{"formula": "eta-carbide-type Ti4Ni2O", "case": "Mo incorporated on the Ti sublattice (16-fold site), substitution level 1/16", "xc": "r²SCAN", "mean density of states in a window of roughly ±0.4 eV centred on EF [states/eV per atom]": 0.757, "spin polarisation near the Fermi level [%]": 19.11, "cell spin magnetic moment [μB]": 8.203, "largest single-site spin moment (m_max) [μB]": 0.437}
{"formula": "HfNi2Si2", "sg": "I4/mmm, tetragonal", "case": "Ag incorporated on the Ni sublattice, substitution level 1/10", "xc": "HSE", "mean density of states in a window of roughly ±0.4 eV centred on EF [states/eV per atom]": 0.329}
{"formula": "FeRh4ZnIn2", "sg": "P4/mmm, tetragonal", "case": "neutral In vacancy (site 1 of 2), calculated in a cell of 32 atoms", "xc": "r²SCAN", "mean density of states in a window of roughly ±0.4 eV centred on EF [states/eV per atom]": 0.378, "spin polarisation near the Fermi level [%]": -15.17, "cell spin magnetic moment [μB]": 18.98, "largest single-site spin moment (m_max) [μB]": 3.539}
{"formula": "SnGe", "sg": "Cm", "case": "neutral Ge vacancy (next to 1 Ge and 3 Sn), 36-atom cell", "xc": "HSE", "mean density of states in a window of roughly ±0.4 eV centred on EF [states/eV per atom]": 0.176}
{"formula": "TiWRh3Co3", "sg": "P-4m2, tetragonal", "case": "neutral Rh-on-Ti antisite defect, calculated in a cell of 32 atoms", "xc": "HSE", "mean density of states in a window of roughly ±0.4 eV centred on EF [states/eV per atom]": 0.557}
{"formula": "MoPt6Pd", "sg": "P4/mmm", "case": "Ga substituting for Pt (next to 4 Pd and 8 Pt), 1 in 24", "xc": "r²SCAN+rVV10", "mean density of states in a window of roughly ±0.4 eV centred on EF [states/eV per atom]": 0.849}
{"formula": "YZnGa", "sg": "P63mc", "case": "Au substituting for Zn, 1 in 8", "xc": "BEEF-vdW", "mean density of states in a window of roughly ±0.4 eV centred on EF [states/eV per atom]": 0.337}
{"formula": "ZrVS2Se2", "sg": "P-3m1", "xc": "r²SCAN+D3(BJ)", "mean density of states in a window of roughly ±0.4 eV centred on EF [states/eV per atom]": 0.349, "spin polarisation near the Fermi level [%]": 76.72, "largest single-site spin moment (m_max) [μB]": 1.379}
{"formula": "TaW2S4Se2", "case": "2D sheet", "xc": "WC", "mean density of states in a window of roughly ±0.4 eV centred on EF [states/eV per atom]": 0.325}
{"formula": "Sc2Ni3Zn", "sg": "P63/mmc", "case": "Ti substituting for Sc, 1 in 12", "xc": "GGA-PBEsol", "mean density of states in a window of roughly ±0.4 eV centred on EF [states/eV per atom]": 0.711}
{"formula": "Mn2MoWPt2Ni2", "sg": "Fmmm, orthorhombic", "xc": "r²SCAN", "remark": "doubtful", "mean density of states in a window of roughly ±0.4 eV centred on EF [states/eV per atom]": 0.688, "spin polarisation near the Fermi level [%]": -11.43, "largest single-site spin moment (m_max) [μB]": 2.720}
{"formula": "Ca2PdZn3Al4", "sg": "P-4m2, tetragonal", "case": "neutral Zn-on-Al antisite defect (site 3 of 3), calculated in a cell of 30 atoms", "xc": "GGA-PBEsol", "remark": "doubtful", "mean density of states in a window of roughly ±0.4 eV centred on EF [states/eV per atom]": 0.451}
{"formula": "CoNiGe4", "sg": "Fmmm, orthorhombic", "xc": "HSE", "mean density of states in a window of roughly ±0.4 eV centred on EF [states/eV per atom]": 0.266}
{"formula": "VMoC", "sg": "P3m1, trigonal", "case": "Re incorporated on the Mo sublattice, dopant: Re, 25%", "xc": "r²SCAN+SOC", "mean density of states in a window of roughly ±0.4 eV centred on EF [states/eV per atom]": 0.478}
{"formula": "YSi3", "sg": "I4/mmm", "case": "Hf substituting for Y (site 1 of 2), 12.5% Hf", "xc": "r²SCAN", "mean density of states in a window of roughly ±0.4 eV centred on EF [states/eV per atom]": 0.346}
{"formula": "HfTi3C2N2", "sg": "P4mm, tetragonal", "case": "Mn incorporated on the Ti sublattice (site 1 of 3), substitution level 1/12", "xc": "HSE", "mean density of states in a window of roughly ±0.4 eV centred on EF [states/eV per atom]": 0.195, "spin polarisation near the Fermi level [%]": -1.34, "cell spin magnetic moment [μB]": 4.175, "largest single-site spin moment (m_max) [μB]": 4.172}